Formula & Space group & System & Method & Result \\
\hline
barium ruthenium silver nitride (Ba$_2$RuAgN) & P4/mmm & 99Ru Mössbauer effect & r2SCAN+rVV10 & ruthenium isomer shift referenced to metallic ruthenium 0.08 mm/s; eQV_zz(Ru) -1.77 mm/s; EFG tensor eigenvalue V$_{zz}$ for Ru -22.9 ×10²¹ V/m²; (V$_{xx}$ − V$_{yy}$)/V$_{zz}$ at the Ru site 0.00 \\
BaRuAsF & P4/nmm & 99Ru Mössbauer spectrum & r²SCAN & ruthenium isomer shift referenced to metallic ruthenium -0.51 mm/s; eQV_zz(Ru) 0.25 mm/s; EFG tensor eigenvalue V$_{zz}$ for Ru 3.18 ×10²¹ V/m²; (V$_{xx}$ − V$_{yy}$)/V$_{zz}$ at the Ru site 0.00 \\
lanthanum ruthenium germanide (La$_4$RuGe$_3$) & Pmm2 & 99Ru Mössbauer effect & r²SCAN & ruthenium isomer shift referenced to metallic ruthenium -0.49 mm/s; eQV_zz(Ru) -1.18 mm/s; EFG tensor eigenvalue V$_{zz}$ for Ru -15.2 ×10²¹ V/m²; (V$_{xx}$ − V$_{yy}$)/V$_{zz}$ at the Ru site 0.53 \\
Hf-Ru-Rh compound Hf$_6$RuRh$_5$ & Cmmm & 99Ru Mössbauer effect & r²SCAN & ruthenium isomer shift referenced to metallic ruthenium 0.01 mm/s; eQV_zz(Ru) -0.11 mm/s; EFG tensor eigenvalue V$_{zz}$ for Ru -1.44 ×10²¹ V/m²; (V$_{xx}$ − V$_{yy}$)/V$_{zz}$ at the Ru site 0.31 \\
W-Mo-Ni-Ru compound WMoNiRu & Pmmm & 99Ru Mössbauer effect & r²SCAN & ruthenium isomer shift referenced to metallic ruthenium 0.08 mm/s; eQV_zz(Ru) -0.22 mm/s; EFG tensor eigenvalue V$_{zz}$ for Ru -2.84 ×10²¹ V/m²; (V$_{xx}$ − V$_{yy}$)/V$_{zz}$ at the Ru site 0.01 \\
magnesium ruthenium niobium oxide (MgRuNbO$_6$) & P4$_2$nm & 99Ru Mössbauer effect & r²SCAN & ruthenium isomer shift referenced to metallic ruthenium 0.06 mm/s; eQV_zz(Ru) 0.12 mm/s; EFG tensor eigenvalue V$_{zz}$ for Ru 1.53 ×10²¹ V/m²; (V$_{xx}$ − V$_{yy}$)/V$_{zz}$ at the Ru site 0.76 \\
La3RuPt2Sn3 & P-62m & 99Ru Mössbauer spectrum & r²SCAN & ruthenium isomer shift referenced to metallic ruthenium -0.47 mm/s; eQV_zz(Ru) -0.07 mm/s; EFG tensor eigenvalue V$_{zz}$ for Ru -0.93 ×10²¹ V/m²; (V$_{xx}$ − V$_{yy}$)/V$_{zz}$ at the Ru site 0.00 \\
FeRuPt6 & C2/m & 99Ru Mössbauer spectrum & r²SCAN & ruthenium isomer shift referenced to metallic ruthenium -0.40 mm/s; eQV_zz(Ru) 0.24 mm/s; EFG tensor eigenvalue V$_{zz}$ for Ru 3.06 ×10²¹ V/m²; (V$_{xx}$ − V$_{yy}$)/V$_{zz}$ at the Ru site 0.63 \\
Ru-Rh-Pt compound RuRhPt & Imm2 & 99Ru Mössbauer effect & r²SCAN & ruthenium isomer shift referenced to metallic ruthenium -0.20 mm/s; eQV_zz(Ru) -0.09 mm/s; EFG tensor eigenvalue V$_{zz}$ for Ru -1.21 ×10²¹ V/m²; (V$_{xx}$ − V$_{yy}$)/V$_{zz}$ at the Ru site 0.33 \\
F$_3$O$_2$Ru$_2$ & C2/c & 99Ru Mössbauer effect & r²SCAN & ruthenium isomer shift referenced to metallic ruthenium -0.49 mm/s; eQV_zz(Ru) -1.08 mm/s; EFG tensor eigenvalue V$_{zz}$ for Ru -14.0 ×10²¹ V/m²; (V$_{xx}$ − V$_{yy}$)/V$_{zz}$ at the Ru site 0.25 \\
Zr3Ru & Cmcm & 99Ru Mössbauer spectrum & r²SCAN & ruthenium isomer shift referenced to metallic ruthenium 0.23 mm/s; eQV_zz(Ru) 0.78 mm/s; EFG tensor eigenvalue V$_{zz}$ for Ru 10.1 ×10²¹ V/m²; (V$_{xx}$ − V$_{yy}$)/V$_{zz}$ at the Ru site 0.01 \\
inverse Heusler Fe$_2$RuSi & - & 99Ru Mössbauer effect & r²SCAN & ruthenium isomer shift referenced to metallic ruthenium -0.27 mm/s; eQV_zz(Ru) 0.00 mm/s \\
tantalum manganese ruthenium germanide (TaMnRuGe) & F-43m & 99Ru Mössbauer effect & r²SCAN & ruthenium isomer shift referenced to metallic ruthenium -0.33 mm/s; eQV_zz(Ru) 0.00 mm/s \\
magnesium iron ruthenium phosphide (MgFeRuP$_2$) & I-4m2 & 99Ru Mössbauer effect & r²SCAN & ruthenium isomer shift referenced to metallic ruthenium -0.30 mm/s; eQV_zz(Ru) 0.13 mm/s; EFG tensor eigenvalue V$_{zz}$ for Ru 1.69 ×10²¹ V/m²; (V$_{xx}$ − V$_{yy}$)/V$_{zz}$ at the Ru site 0.86 \\
Cr2RuC & R3m & 99Ru Mössbauer spectrum & r²SCAN & ruthenium isomer shift referenced to metallic ruthenium 0.02 mm/s; eQV_zz(Ru) -0.26 mm/s; EFG tensor eigenvalue V$_{zz}$ for Ru -3.36 ×10²¹ V/m²; (V$_{xx}$ − V$_{yy}$)/V$_{zz}$ at the Ru site 0.08 \\
barium magnesium ruthenium phosphide (BaMgRuP) & P4/nmm & 99Ru Mössbauer effect & r2SCAN+rVV10 & ruthenium isomer shift referenced to metallic ruthenium -0.38 mm/s; eQV_zz(Ru) 0.35 mm/s; EFG tensor eigenvalue V$_{zz}$ for Ru 4.57 ×10²¹ V/m²; (V$_{xx}$ − V$_{yy}$)/V$_{zz}$ at the Ru site 0.00 \\
calcium titanium ruthenium oxide (CaTiRuO$_6$) & P-3 & 99Ru Mössbauer effect & r²SCAN & ruthenium isomer shift referenced to metallic ruthenium 0.28 mm/s; eQV_zz(Ru) -0.14 mm/s; EFG tensor eigenvalue V$_{zz}$ for Ru -1.80 ×10²¹ V/m²; (V$_{xx}$ − V$_{yy}$)/V$_{zz}$ at the Ru site 0.00 \\